At the PBE level, V₃InO₆ [R3] (FM spin arrangement) shows a largest spin moment on one atom of 0.867 μB.
According to PBE, ordered SnSe₀.₅Te₀.₅ [P6̄m2] has a density of states within about 0.2 eV of the Fermi level of 0.153 states/eV per atom and a mean Fermi velocity of 5.736 10⁵ m/s.
At the PET-OMat-S (machine-learned potential) level, TiCuInAl [P4mm] shows a shear modulus (Hill average) of 51.25 GPa, a Young's modulus (Hill average) of 131.5 GPa, an elastic constant C11 of 163.0 GPa, an elastic constant C12 of 65.55 GPa, an elastic constant C13 of 76.19 GPa and an elastic constant C33 of 147.4 GPa.
According to vdW-DF-cx, Mn₃CoSi₄ [R3] (remark: doubtful: it includes the strain energy of another functional's geometry) has an energy of formation of -0.52 eV per atom.
According to GW (G₀W₀@PBE), LaTiSbO₆ [P312] has a theoretical band gap of 4.57 eV.
At the r2SCAN level, Zr2PtNiSn2 [R3m] (+3% uniaxial strain along [1-100]) shows a hole mass (harmonic mean over directions) of 0.524 m_e.
At the LDA level, Sn₃ZnO₄ [C2/m] shows a volume of 16.9 Å³ per atom.
According to PBEsol, Si [C2/m] (+0.8% biaxial strain in the (001) plane) has a lowest optical phonon at the zone centre (negative if imaginary) of 76.18 cm⁻¹.